When an O atom (bonded to 1 In, 1 Ga and 2 Zn; 2.75 Å from the defect) at an O vacancy holding one H (charge +1; as H on metal; the missing O was bonded to 1 In, 1 Ga and 2 Zn; nearest metals Zn at 1.8 Å, In at 2.2 Å, Zn at 2.3 Å, Zn at 3.0 Å and Ga at 3.1 Å) in non-crystalline InGaZnO<sub>4</sub> formed by cooling at 3 kelvin per picosecond is calculated with r²SCAN (remark: such values missed their lab check; a learned potential made the glass), the ¹⁷O NMR quadrupolar coupling parameter C_Q is -1.99 MHz and the electric field gradient asymmetry parameter is 0.73.